Simulation summary

We ran transition-state theory on r2SCAN+rVV10 on the reaction Ta(NtBu)(NMe2)3 → Ta(NtBu)(NMe2)2* + NMe2* (Ta(NtBu)(NMe2)3 = (tert-butylimido)tris(dimethylamido)tantalum) at a full inhibitor layer of butanethiol (bound by BuSH → C4H9S* + ½ H2; 6.1 per nm²), less one molecule per cell, on clean (110) surface of tungsten (supercell area 1.48 nm², p_gas = 10 Pa) (remark: not checked against measurements; from a constrained structure, not a true saddle; the reference layer relaxed to a lower form; with estimated vibrations) and found that its log10 of the prefactor of the reaction from the adsorbed state in s⁻¹ (250 °C) is 9.1 and its log10 of the rate constant of the reaction from the adsorbed state in s⁻¹ (250 °C) is -49.6.
When the reaction O-H* + HfCpCl3 → O-HfCl3* + CpH (HfCpCl3 = trichloro(cyclopentadienyl)hafnium) at a full inhibitor layer of butanethiol (bound by BuSH + OH* → C4H9S* + H2O; 3.3 per nm²), less one molecule per cell, on amorphous HfO₂ with 6.7×10¹⁴ OH/cm² (supercell area 1.19 nm², p_gas = 10 Pa) is calculated with transition-state theory on r2SCAN+rVV10 (remark: not checked against measurements; one patch of a glass that a learned potential made; with estimated vibrations), the log10 of the prefactor of the reaction from the adsorbed state in s⁻¹ (250 °C) is 12.6 and the log10 of the rate constant of the reaction from the adsorbed state in s⁻¹ (250 °C) is -2.3.
When the reaction [C4H9S]* + RuCpEt(CO)2 → Et* + [C4H9S]Ru(C5H5)(CO)2 (RuCpEt(CO)2 = dicarbonyl(cyclopentadienyl)(ethyl)ruthenium) at a full inhibitor layer of butanethiol (bound by BuSH → C4H9S* + ½ H2; 6.1 per nm²), less one molecule per cell, on clean (111) surface of copper (supercell area 1.48 nm², p_gas = 10 Pa) is calculated with transition-state theory on r2SCAN+rVV10 (remark: not checked against measurements; from a constrained structure, not a true saddle; with estimated vibrations), the log10 of the prefactor of the reaction from the adsorbed state in s⁻¹ (250 °C) is 12.2 and the log10 of the rate constant of the reaction from the adsorbed state in s⁻¹ (250 °C) is -27.6.
We ran transition-state theory on r2SCAN+rVV10 on the reaction ZrCp(NMe2)3 → Zr(C5H5)(NMe2)2* + NMe2* (ZrCp(NMe2)3 = (cyclopentadienyl)tris(dimethylamido)zirconium) at a full inhibitor layer of butanethiol (bound by BuSH → C4H9S* + ½ H2; 5.6 per nm²), less one molecule per cell, on TiN (100), bare (supercell area 1.78 nm², p_gas = 10 Pa) (remark: not checked against measurements; from a constrained structure, not a true saddle; its electronic state is in doubt; the inhibitors move aside, over an unknown barrier; the reference layer relaxed to a lower form; with estimated vibrations) and found that its log10 of the prefactor of the reaction from the adsorbed state in s⁻¹ (250 °C) is 8.1 and its log10 of the rate constant of the reaction from the adsorbed state in s⁻¹ (250 °C) is -44.0.